Simulation summary

Task: estimate the r2SCAN+rVV10 result for an isolated Mo adatom on W(110) under 1.5% biaxial compressive strain.
Answer: dTS(ad–W), shortest, lowest-barrier hop 2.39 Å, perpendicular height at the transition state for the most favourable hop, referenced to the clean surface's highest atom 1.90 Å, Bader charge at the saddle point of the lowest-barrier hop -0.01 e and abs(ms) of the adatom from Hirshfeld partitioning, saddle point of the lowest-barrier hop 0.00 μ_B

Q: What does r2SCAN+rVV10 give for a (001) superlattice of rock-salt SrO and BaO (3 and 1 cation planes in turn, stress-free, space group P4/mmm) (remark: not checked against measurements)?
A: The mean bond distance around Sr is 2.608 Å, the shortest nearest-neighbour bond length at Sr sites is 2.514 Å, the effective coordination number (ECN) of strontium is 5.9, the maximum deviation of strontium from its ideal crystallographic position is 0.08 Å, the mean bond distance around Ba is 2.657 Å and the shortest nearest-neighbour bond length at Ba sites is 2.627 Å.

Q: What does rev-vdW-DF2 give for an ordered monolayer of the thiol C6H6S (R-SH → RS* + H*, R = phenyl, H* on a surface anion) on Al2O3(0001) (α phase, clean surface) (remark: this kind of calculation missed its lab check)?
A: The optimal packing density among 2.56, 3.41 and 5.11 (lowest energy per molecule) is 2.56 molecules/nm².

Task: estimate the r2SCAN+rVV10 result for the reaction Br* + H* → HBr(g) (recombinative desorption) at two neighbouring rebonded atoms at a step's foot (Si-Br and Si-H) on otherwise Cl-terminated Si(001)-(2×1) with rebonded SB steps (4.73 nm² supercell) (remark: the saddle may be that of another motion).
Answer: zero-point vibrational energy correction to the barrier height -0.06 eV

Q: What does r²SCAN give for the C_O substitution in the TiN(001)/amorphous SiO2/TiN(001) sandwich containing 1.7 extra O per nm² (interface #1, 2.7 Å from the electrode's outermost atomic layer, first shell of 2 Si and 1 Ti, 8.6×10¹³/cm²) (remark: one site in one model; the defect moves or rebonds away from this site; includes another atom's leaving its site)?
A: The number of electrons the electrode gains from the defect, from Bader analysis is -0.97, the shortest bond length of the C atom, to Si is 1.74 Å and the Q_Bader(C) is -2.82 e.

Task: estimate the LAK on r2SCAN geometries result for an In atom (bonded to 6 O; 3.73 Å from the defect) at an O vacancy holding one H (charge +1; as H on metal; the missing O was bonded to 3 In; nearest metals In at 2.0 Å, In at 2.1 Å, In at 2.2 Å, In at 3.7 Å and In at 3.7 Å) in amorphous In-Ga oxide (In:Ga = 3:1) (remark: such values missed their lab check, which had only other elements; a learned potential made the glass).
Answer: indium-115 quadrupolar coupling C_Q 175 MHz

Task: estimate the r2SCAN+rVV10 result for a shorted metal-ferroelectric-metal structure of Pca2_1 Hf0.5Zr0.5O2(001) with Ru(0001) as top and bottom electrodes (8 cation planes thick, ordered alloy, hcp Ru strained to fit the film, abrupt single-domain model, polarization counted from cubic fluorite, planes counted from the interface that the polarization points away from) (remark: not checked against measurements; the electrode is strained by up to 5.9%).
Answer: DOS at the Fermi level in cation layer 1 0.059 per eV per cation, DOS at the Fermi level in cation layer 2 0.0032 per eV per cation, DOS at the Fermi level in cation layer 3 0.00021 per eV per cation, DOS at the Fermi level in cation layer 4 1.8e-05 per eV per cation, DOS at the Fermi level in cation layer 5 5.1e-05 per eV per cation and DOS at the Fermi level in cation layer 6 0.00058 per eV per cation

Q: What does r2SCAN+rVV10 give for Pca2₁ ZrO2 with 6.25% Ti on the cation sites (coherently strained (111) film, +2% biaxial, disorder represented by one Zr30Ti2O64 quasirandom cell, single ferroelectric domain, 1-axis long, 3-axis parallel to the fluorite-referenced polarization)?
A: The frozen-ion piezoelectric stress coefficient e33 is 0.62 C/m², the ionic contribution to the piezoelectric coefficient e33 is -2.61 C/m² and the unrelaxed-ion elastic constant C33 is 417 GPa.

Q: What does HSE06 on r2SCAN geometries give for interstitial H (charge 0; as H on metal; nearest metals Ga at 1.9 Å, Zn at 2.6 Å, Ga at 2.7 Å, Ga at 2.8 Å and In at 2.9 Å) in amorphous oxide with a metal composition of In:Ga:Zn = 2:1:1 (remark: not checked against measurements; a learned potential made the glass; this form is never the stable one in HSE06)?
A: The standard deviation of the full EPR spectrum due to In, Ga and H hyperfine splittings is 23.1 mT, the rms EPR linewidth ΔB_rms (whole pattern, In, Ga and H hyperfine structure, top-contributing nucleus left out) is 10.1 mT and the spin participation number divided by the number of atoms in the cell (N ≈ 170) is 0.023.

Task: estimate the PBEsol + Kubo-Greenwood result for Ru randomly substituted for Si in cubic RuSi (Pm-3m) (6.1 defects per 100 lattice sites, i.e. 12% of the Si sublattice, static lattice, directionally averaged) (remark: not checked against measurements).
Answer: electrical resistivity in the T → 0 limit 159 μΩ cm and ρ_res/c (c = defect concentration) 26 μΩ cm per % of sites

Task: estimate the optB88-vdW//rev-vdW-DF2 result for the reaction TaH2Cp2* → TaHCp2* + H* on Si-terminated TaSi2(10-12) (remark: the same calculation in rev-vdW-DF2 missed its lab check; the barrier may be too low, as DFT didn't follow the whole path; the barrier may be far too high, as the path may not begin at the reactant's lowest pose).
Answer: intrinsic activation energy of the surface step, from the adsorbed reactant 0.83 eV

Task: estimate the transition-state theory on PBEsol with r2SCAN+rVV10's prefactor result for a single Mo adatom on two layers of pseudomorphic Nb on Ta(110) (remark: not checked against measurements; the added element's arrangement is assumed).
Answer: surface-diffusion hop rate per path, lowest-barrier direction, 25 °C 390000 s⁻¹, surface-diffusion hop rate per path, lowest-barrier direction, 100 °C 8.4e+06 s⁻¹, surface-diffusion hop rate per path, lowest-barrier direction, 250 °C 2.8e+08 s⁻¹ and surface-diffusion hop rate per path, lowest-barrier direction, 400 °C 2e+09 s⁻¹

Q: What does CCSD(T)//ωB97X-D3(BJ) give for the reaction C2F3I(g) + e⁻ → CFI⁺(g) + CF2⁻(g) + e⁻ (parent molecule: trifluoroiodoethylene) (remark: not checked against measurements)?
A: The reaction threshold energy from thermochemistry at 0 K is 12.83 eV.

Q: What does scalar-relativistic MP2 give for the C + Nb system (two neutral atoms in free space) (zero of energy at infinitely separated atoms, lowest electronic state obtained) (remark: not checked against measurements)?
A: The pair interaction energy at an interatomic distance of 0.9 Å is 59.77 eV, the pair interaction energy at an interatomic distance of 1 Å is 32.52 eV, the pair interaction energy at an interatomic distance of 1.1 Å is 15.96 eV, the pair interaction energy at an interatomic distance of 1.2 Å is 6.164 eV, the pair interaction energy at an interatomic distance of 1.3 Å is 0.337 eV and the pair interaction energy at an interatomic distance of 1.4 Å is -3.088 eV.

Task: estimate the r2SCAN+rVV10 result for zinc-blende-type Ga0.75Sc0.25N alloyed with In at a cation fraction of 4.17% (σ = 0, single SQS configuration, Ga34Sc12In2N48).
Answer: effective CN of N 3.9 and mean bond length around N 1.987 Å

Q: What does ωB97M-V//ωB97X-D3(BJ) give for HfHF⁺ formation from gas-phase HfH2F (e⁻ + HfH2F → HfHF⁺ + H + 2e⁻) (remark: not checked against measurements; a structure keeps a stray imaginary mode)?
A: The reaction threshold energy from thermochemistry at 0 K is 10.38 eV.